First-principles data

formula	space group	functional	states at the Fermi level [per eV per atom]
AgGa8Al2	P4/mmm	DFT-r2SCAN	0.35
Mg2ZnAl	Amm2, No. 38	DFT-r2SCAN	0.33
CrPd6Ga	P4/mmm, No. 123	DFT-r2SCAN	0.96
Rh2Pt9Ag	P4/mmm, No. 123	DFT-r2SCAN	1.35
Ag2Te (silver(I) telluride)	P42_12, No. 90	r2SCAN+rVV10	0.015
La2CuIrO6	P2_1/m, No. 11	r2SCAN+U	0.15
CaMn4O8	R-3m, No. 166	r2SCAN+U	0.17
ordered Mn3Ge0.5Si0.5	P4/mmm, No. 123	DFT-r2SCAN	0.49